As1 Cd1 Sb1 Sn1 in R3m, #160 was studied in PBEsol, where its volume equals 30.9 Å³ per atom.